First-principles data

Within HSE06, Be on Si's site next to Mg on Si's site in 4H-SiC (P63mc) (on the quasi-cubic site of Si and the quasi-cubic site of Si, net spin 0 μB at charge -2 and 1 μB at charge -3, in a metastable form at charge -3) (remark: the spin is unsure; the pair isn't bound at some charges; other motions may carry the capture; such barriers missed their lab check, and real ones can be far lower) is found to have a Marcus capture barrier (hole capture at charge -3) of 0.53 eV. The complex formed by a substitutional Te atom and a substitutional Bi atom in diamond cubic elemental silicon (Fd-3m) (total magnetization (μB): 0 for q = +3, 1 for q = +2) was studied in DD-r2SCAN (remark: one charge is never the lowest (negative U); the pair isn't bound at some charges; other motions may carry the capture; such barriers missed their lab check, and real ones can be far lower), where its Marcus capture barrier (electron capture at charge +3) equals 1.19 eV.